Calculated properties

r2SCAN+rVV10 run on Bi2Sb2Te (R-3m) finished: formation energy = 0.00 eV atom⁻¹